{"compound": "Ca-Y-Ag compound CaYAg2", "space_group": "#123", "method": "r2SCAN", "E_form [eV per atom]": -0.29}
{"compound": "RbLuFeS3", "space_group": "P21/m", "method": "r²SCAN+rVV10", "E_form [eV per atom]": -1.59}
{"compound": "rubidium lead fluoride (RbPb2F7)", "space_group": "#65", "method": "r2SCAN", "E_form [eV per atom]": -2.41}
{"compound": "W-Pt-Cu compound WPt14Cu", "space_group": "#123", "method": "r2SCAN", "E_form [eV per atom]": -0.13}
{"compound": "Sc-Pd-Bi compound Sc2Pd9Bi", "space_group": "#123", "method": "r2SCAN", "E_form [eV per atom]": -0.67}
{"compound": "Na4Al3Cr(P2O7)4", "space_group": "#1", "method": "r²SCAN+U", "E_form [eV per atom]": -2.71}
{"compound": "Rb2MoO3(SeO3)", "space_group": "#62", "method": "r2SCAN", "E_form [eV per atom]": -1.85}
{"compound": "calcium copper nitride (Ca6Cu2N)", "space_group": "#14", "method": "r2SCAN", "E_form [eV per atom]": -0.32}
{"compound": "neptunium selenide (Np3Se5)", "space_group": "#62", "method": "r2SCAN", "E_form [eV per atom]": -1.86}
{"compound": "C6H20Cl2N4O4S", "space_group": "#15", "method": "r²SCAN+rVV10", "E_form [eV per atom]": -0.36}
{"compound": "K2Co2(SO4)3", "space_group": "#19", "method": "r²SCAN+U", "E_form [eV per atom]": -1.77}
{"compound": "rhombohedral graphite (C)", "space_group": "#166", "method": "r²SCAN+rVV10", "E_form [eV per atom]": 0.00, "lab value": "C (diamond, Fd-3m): formation enthalpy = 1.895 kJ/mol (298 K)"}
{"compound": "V-Cr-Mn compound VCrMn", "space_group": "#107", "method": "r2SCAN", "E_form [eV per atom]": -0.12}
{"compound": "sodium manganese molybdenum fluoride (NaMnMoF6)", "space_group": "#163", "method": "r²SCAN+U", "E_form [eV per atom]": -2.89}
{"compound": "palladium aluminum germanide (Pd8Al2Ge)", "space_group": "#71", "method": "r2SCAN", "E_form [eV per atom]": -0.56}
{"compound": "Sc4CS", "space_group": "#74", "method": "r2SCAN", "E_form [eV per atom]": -0.99}
{"compound": "cobalt rhodium telluride (CoRhTe4)", "space_group": "#10", "method": "r²SCAN+rVV10", "E_form [eV per atom]": -0.30}
{"compound": "lanthanum yttrium indium oxide (La2YInO6)", "space_group": "#14", "method": "r2SCAN", "E_form [eV per atom]": -3.27}
{"compound": "CaAlSn2", "space_group": "I4/mmm", "method": "r2SCAN", "E_form [eV per atom]": -0.31}
{"compound": "Cs2Cd2S3", "space_group": "C2/m", "method": "r²SCAN+rVV10", "E_form [eV per atom]": -1.10}
{"compound": "FeCo2Pt9", "space_group": "P4/mmm", "method": "r2SCAN", "E_form [eV per atom]": -0.19}
{"compound": "BiInSn2Te5", "space_group": "Cmc21", "method": "r²SCAN+rVV10", "E_form [eV per atom]": -0.28}
{"compound": "strontium vanadium nitride (Sr3VN3)", "space_group": "#176", "method": "r2SCAN", "E_form [eV per atom]": -1.09}
{"compound": "calcium indium antimonide (CaIn2Sb2)", "space_group": "#194", "method": "r²SCAN+rVV10", "E_form [eV per atom]": -0.57}
{"compound": "Al(HPO4)(H2PO4)·H2O", "space_group": "#14", "method": "r²SCAN+rVV10", "E_form [eV per atom]": -2.01}
{"compound": "Sc-Co-Zn compound Sc2Co2Zn", "space_group": "#71", "method": "r2SCAN", "E_form [eV per atom]": -0.26}
{"compound": "Ru-Ir-Cu compound RuIrCu", "space_group": "#129", "method": "r2SCAN", "E_form [eV per atom]": 0.04}
{"compound": "Zr-Pd-Al compound Zr2PdAl3", "space_group": "#194", "method": "r2SCAN", "E_form [eV per atom]": -0.76}
{"compound": "Mg-Pd-Cu-Au compound MgPdCuAu", "space_group": "#47", "method": "r2SCAN", "E_form [eV per atom]": -0.45}
{"compound": "Sr-La-In compound Sr2LaIn", "space_group": "#99", "method": "r2SCAN", "E_form [eV per atom]": -0.27}
{"compound": "sodium silver niobium selenide (Na2AgNbSe4)", "space_group": "#121", "method": "r2SCAN", "E_form [eV per atom]": -0.91}
{"compound": "barium calcium manganese fluoride (BaCaMnF7)", "space_group": "#14", "method": "r²SCAN+U", "E_form [eV per atom]": -3.66}